rev-vdW-DF2 predicts that the band of the torsion of OH bonded to Si (2 modes per cell) at the reacting site before the step Hf-O-H* + SiCl4 → Hf-O-SiCl3* + HCl (earlier: HfCl4 binds at O-H and loses Cl as HCl, then H2O replaces the grafted group's Cl with OH, releasing HCl (three times)) on low-cristobalite SiO<sub>2</sub>(101) (single-silanol coverage: 4.9 nm⁻²) (A<sub>cell</sub> = 1.6 nm²) (remark: not checked against measurements) has an IR band intensity per simulation cell (electric field along the surface normal) of 34 km/mol.